A surface Ti atom (bonded to 5 O, and to F of the adsorbate; 1.6 Å below the adsorbate-free surface's top heavy atom) beside intact adsorbed XeF2 on hydroxylated anatase TiO2 (001) facet with 4.7 singly coordinated OH groups per nm² (coverage 0.78 per nm²) was studied in r2SCAN on r2SCAN+rVV10 geometries (remark: the real surface's full reconstruction is left out; at best metastable, as a reacted form is lower), where its initial-state Bader charge of Ti (no core hole) equals 2.32 e and its Bader charge on core-ionised Ti, counting the hole's positive charge equals 2.12 e.

A surface Ti atom (bonded to 5 N, and to N of the adsorbate; 0.3 Å above the adsorbate-free surface's top heavy atom) beside the adsorbed product of the step SiH3* → SiH2* + H* (earlier: SiH3(NiPr2) dissociates at its bond to NiPr2) on bare TiN(100) surface (coverage 0.86 per nm²) was studied in r2SCAN on r2SCAN+rVV10 geometries (remark: the product may have lower forms), where its initial-state Bader charge of Ti (no core hole) equals 1.97 e and its Bader charge on core-ionised Ti, counting the hole's positive charge equals 1.60 e.